Formula & Space group & Case & Method & Remark & Result \\
\hline
SiMe3Cl adsorbed on Ge(100)-(2×1), with one OH and one H on each dimer, and every OH on the same side of the row & - & coverage 0.78 per nm², reacted: split into SiC3H9 (on O) and Cl (unbound), 1 Si-Cl bond opened & r2SCAN+rVV10 & not checked against measurements; other products may be lower & reactive adsorption energy from the gas (negative if exothermic) -0.94 eV \\
monoclinic hafnium(IV) oxide & P21/c & N_O–N_O complex, charge +1, spin 1/2, on the O site with 3 Hf at a mean 2.08 Å and the O site with 3 Hf at a mean 2.08 Å, about C1 symmetry, nucleus: O with 3 Hf at 2.05 to 2.11 Å, 2.72 Å from the atom with the most spin & r2SCAN on HSE06 geometries & - & quadrupole coupling eQVzz/h of ¹⁷O -0.73 MHz; net spin on the atom (in its Voronoi cell) 0.021 electrons \\
first intermediate in the aqueous cleavage of the Si-N bond of Si(NH2)(OH)2-N(SiH3)2 (a cluster model of silicon nitride) by water & - & 3 further explicit waters, in pure water, associative path; at this point: adduct & B3LYP-D4/C-PCM & - & Si-N distance (bond to the leaving group) 1.766 Å \\
gaseous IrMeCl & - & name: chloro(methyl)iridium & PBE0-D3(BJ)//ωB97X-D3(BJ) & not checked against measurements; includes a large, rough spin-orbit shift; a ground state's spin is unsure & adiabatic electron affinity (the anion is rearranged) 2.29 eV \\
carbon & Fd-3m & N_C center, most favourable atomic arrangement for each defect charge & HSE06 hybrid DFT & - & relaxation volume (charge +1, Fermi level at the valence band top) -0.3 Å³; relaxation volume (charge +1, Fermi level at the conduction band bottom) 0.5 Å³; slope of the formation energy with tensile biaxial strain in the (001) plane (charge +1, Fermi level at the valence band top) 17 meV/%; slope of the formation energy with tensile strain under uniaxial stress along [110] (charge +1, Fermi level at the valence band top) 8 meV/% \\
elementary step NH3* + I* → NH2* + HI* on N/Ti-terminated TiN(100) & - & - & harmonic transition-state theory on r2SCAN+rVV10//rev-vdW-DF2 & the same calculation in rev-vdW-DF2 missed its lab check on barriers; a lower minimum lies just before the saddle & log10 of the forward rate constant in s⁻¹ (200 °C, per site at unit coverages) -7.9; log10 of the forward rate constant in s⁻¹ (300 °C, per site at unit coverages) -4.2; log10 of the forward rate constant in s⁻¹ (400 °C, per site at unit coverages) -1.6 \\
polar orthorhombic (Pca21) HfO2 with Mg on 3.12% of the cation sites and compensating vacancies on 1.56% of the O sites & - & (111) film at -1% biaxial strain, one quasi-random Hf31MgO63 cell & DFT-LDA & not checked against measurements & lattice constant a 5.153 Å; lattice constant b 4.964 Å; lattice constant c 4.990 Å \\
clean Cu(111) surface & - & tetrakis(dimethylamido)hafnium adsorbed on a full inhibitor layer of pyridine (bound by pyridine → C5H4N* + ½ H2; 4.7 per nm²), less one molecule per cell,, at a gas pressure of 10 Pa, in a 1.48 nm² simulation cell & transition-state theory on r2SCAN+rVV10 & not checked against measurements; with estimated vibrations & log10 of the equilibrium fractional coverage by the intact molecule, ignoring reactions (250 °C) -6.6 \\
gaseous Mn(acac)2 & - & acac: acetylacetonato & ωB97M-V//PBE0-D3(BJ) & - & ground-state spin multiplicity 6 \\
amorphous Ga-Zn oxide (Ga:Zn = 1:2) & - & Ga atom (neighbours O at 1.89, 1.93 and 2.00 Å; nearest metal Zn at 3.09 Å; 2.67 Å from the defect) with the most spin in its sphere at an O vacancy holding one H (charge 0; as H on metal; the missing O was bonded to 1 Ga and 3 Zn; nearest metals Zn at 1.7 Å, Zn at 1.9 Å, Zn at 2.3 Å, Ga at 2.7 Å and Zn at 3.3 Å) & HSE06 on r2SCAN geometries & not checked against measurements; a learned potential made the glass; this method's Ga and In couplings were 30 to 70% too small in two measured radicals; the isotropic part lacks core polarization; this form is never the stable one in HSE06 & isotropic ⁶⁹Ga hyperfine coupling 2432 MHz; principal ⁶⁹Ga hyperfine value (smallest in size) 2390 MHz; principal ⁶⁹Ga hyperfine value (middle in size) 2390 MHz; principal ⁶⁹Ga hyperfine value (largest in size) 2516 MHz \\
elemental silicon & - & In_Si–Zn_Si complex, charge -1, atom: Si with 1 Zn at 2.32 Å and 3 Si at 2.33 to 2.36 Å, 2.3 Å from the defect & r2SCAN ΔSCF & such values missed their lab check; one k-point can split like atoms by about 0.3 eV; the frozen core may make Si's shifts 10 to 20% too large & core-level Si 2p binding-energy shift (relative to the perfect crystal) -0.86 eV; initial-state part of the Si 2p shift (relative to the perfect crystal) -0.81 eV; final-state (screening) part of the Si 2p shift (relative to the perfect crystal) -0.05 eV \\
amorphous InGaZnO4 of low density (5.53 g/cm³) & - & O atom (bonded to 2 In, 1 Ga and 1 Zn; 3.39 Å from the defect) at an O vacancy holding one H (charge +1; as H on metal; the missing O was bonded to 2 In and 1 Ga; nearest metals In at 2.0 Å, In at 2.2 Å, Ga at 2.9 Å, Ga at 3.1 Å and Zn at 3.2 Å) & r2SCAN meta-GGA & not checked against measurements; a learned potential made the glass; without the cell's charged background, about 0.2 eV higher per unit of positive charge; with the core hole its sign may differ & initial-state O 1s binding-energy shift (relative to its element's mean in the defect-free film) 0.53 eV; initial-state O 1s binding-energy shift (relative to the same atom without the defect) 0.02 eV \\
chd adsorbed on Si-terminated tetragonal MoSi2(112) & - & chd: 1,3-cyclohexadiene & optB88-vdW//rev-vdW-DF2 & the same calculation in rev-vdW-DF2 missed its lab check & adsorption energy (negative if bound) -2.01 eV; formation energy (against CH4(g) and H2(g)) 4.49 eV \\
Ca-doped polar orthorhombic HfO2 (Pca2₁) with Ca on 3.12% of cation sites and charge-compensating vacancies on 1.56% of O sites & - & Hf31CaO63 SQS (one configuration), (111) film, in-plane strain +3% biaxial, single domain, long axis labelled 1, polarization axis labelled 3 with its sense taken from the fluorite parent & r2SCAN+rVV10 & not checked against measurements; functionals disagree widely & piezoelectric constant d33,f of a clamped film (along its normal) 3.29 pm/V \\
gas-phase dissociation SiCpCl → SiCp + Cl & - & - & PBE0-D3(BJ)//ωB97X-D3(BJ) & not checked against measurements & bond dissociation energy at 0 K 4.46 eV \\
ordered Hf0.5Zr0.5O2 & Pc & F_O–F_O complex, chemically ordered alloy, most stable configuration at every charge state & HSE06 hybrid DFT & the pair may not be bound; not checked against measurements & relaxation volume (charge +2, Fermi level at the valence band top) 1.8 Å³; relaxation volume (charge +2, Fermi level at the conduction band bottom) 5.3 Å³; slope of the formation energy with tensile biaxial strain in the (001) plane (charge +2, Fermi level at the valence band top) -35 meV/%; slope of the formation energy with tensile strain under uniaxial stress along [100] (charge +2, Fermi level at the valence band top) -54 meV/% \\